Calculated properties

## Li4CaSb2 (R-3m)
r2SCAN+rVV10 results
calculated smallest valence-to-conduction band gap at the same k-point: 1.982 eV

## WSSe (Pm), sheet, 2 layers
rVV10 results
remark: doubtful
VBM depth below vacuum: 5.25 eV

## MgZr3Pt2PdAl2 (Amm2), (110) slab, film 5.2 angstroms in thickness
DFT (r2SCAN) results
DOS near E_F (about ±0.2 eV): 0.731 states/eV per atom

## Ta6CN2 (P-3m1), neutral C-on-N antisite defect, 36-atom simulation cell, with respect to the elemental phases
hybrid DFT (HSE06) results
remark: doubtful: it includes the strain energy of another functional's geometry
formation energy E_f: 0.16 eV